First-principles data

Within PBEsol+DMFT, L12 Pt3Pd is found to have a highest long-lived on-site d-electron moment in the paramagnetic (PM) phase of 0.108 μB, a maximum instantaneous local moment of a d shell of 0.794 μB and a quasiparticle mass enhancement 1/Z of 1.055.

Within PBEsol+DMFT, chromium gallium vanadium oxide (CrGaV2O8) (C2/m, #12) is found to have a highest long-lived on-site d-electron moment in the paramagnetic (PM) phase of 2.891 μB and a maximum instantaneous local moment of a d shell of 3.050 μB.

lanthanum cobalt aluminum germanide (LaCoAl4Ge2) (R-3m, #166) was studied in PBEsol+DMFT, where its highest long-lived on-site d-electron moment in the paramagnetic (PM) phase equals 0.101 μB, its maximum instantaneous local moment of a d shell equals 1.290 μB and its quasiparticle mass enhancement 1/Z equals 1.111.

Within PBEsol+DMFT, Fe3MnCo2 intermetallic (Cmmm, #65) is found to have a highest long-lived on-site d-electron moment in the paramagnetic (PM) phase of 0.937 μB, a maximum instantaneous local moment of a d shell of 2.276 μB and a quasiparticle mass enhancement 1/Z of 2.072.

Within PBEsol+DMFT, indium nickel antimonide (InNiSb) (F-43m, #216) is found to have a highest long-lived on-site d-electron moment in the paramagnetic (PM) phase of 0.046 μB, a maximum instantaneous local moment of a d shell of 0.954 μB and a quasiparticle mass enhancement 1/Z of 1.166.

1T-palladium diselenide (applied [0001]–[1-100] shear of +0.75%) was studied in PBEsol+DMFT, where its highest long-lived on-site d-electron moment in the paramagnetic (PM) phase equals 0.035 μB, its maximum instantaneous local moment of a d shell equals 0.960 μB and its quasiparticle mass enhancement 1/Z equals 1.036.

Within PBEsol+DMFT, Cr3Co6InGa2 intermetallic (Immm, #71) is found to have a highest long-lived on-site d-electron moment in the paramagnetic (PM) phase of 2.725 μB and a maximum instantaneous local moment of a d shell of 3.171 μB.

NiAuCu2 intermetallic (R3m, #160) was studied in PBEsol+DMFT, where its highest long-lived on-site d-electron moment in the paramagnetic (PM) phase equals 0.357 μB, its maximum instantaneous local moment of a d shell equals 1.016 μB and its quasiparticle mass enhancement 1/Z equals 2.078.

Within PBEsol+DMFT, titanium gallium nitride (Ti3GaN) (Pm-3m, #221) is found to have a highest long-lived on-site d-electron moment in the paramagnetic (PM) phase of 0.220 μB, a maximum instantaneous local moment of a d shell of 1.605 μB and a quasiparticle mass enhancement 1/Z of 1.285.

Au2CrInO4 (C2/m) was studied in PBEsol+DMFT (remark: not the ground state), where its highest long-lived on-site d-electron moment in the paramagnetic (PM) phase equals 2.951 μB and its maximum instantaneous local moment of a d shell equals 3.083 μB.

beta-Nb2C (P-31m) was studied in PBEsol+DMFT, where its highest long-lived on-site d-electron moment in the paramagnetic (PM) phase equals 0.032 μB, its maximum instantaneous local moment of a d shell equals 1.692 μB and its quasiparticle mass enhancement 1/Z equals 1.087.

Within PBEsol+DMFT, Ca2Co3Au intermetallic (R-3m, #166) (+2% (10-10) biaxial strain) is found to have a highest long-lived on-site d-electron moment in the paramagnetic (PM) phase of 1.048 μB, a maximum instantaneous local moment of a d shell of 1.624 μB and a quasiparticle mass enhancement 1/Z of 3.758.

iridium cobalt silicide (IrCoSi2) (P21, #4) was studied in PBEsol+DMFT, where its highest long-lived on-site d-electron moment in the paramagnetic (PM) phase equals 0.085 μB, its maximum instantaneous local moment of a d shell equals 1.331 μB and its quasiparticle mass enhancement 1/Z equals 1.227.

LuRu3B (Pm-3m) was studied in PBEsol+DMFT, where its highest long-lived on-site d-electron moment in the paramagnetic (PM) phase equals 0.207 μB, its maximum instantaneous local moment of a d shell equals 1.507 μB and its quasiparticle mass enhancement 1/Z equals 1.236.

Within PBEsol+DMFT, TiVSeTe3 (P3m1, #156) is found to have a highest long-lived on-site d-electron moment in the paramagnetic (PM) phase of 0.849 μB, a maximum instantaneous local moment of a d shell of 2.024 μB and a quasiparticle mass enhancement 1/Z of 1.757.

NbPt3 intermetallic (Pm-3m, #221) was studied in PBEsol+DMFT, where its highest long-lived on-site d-electron moment in the paramagnetic (PM) phase equals 0.371 μB, its maximum instantaneous local moment of a d shell equals 1.744 μB and its quasiparticle mass enhancement 1/Z equals 1.170.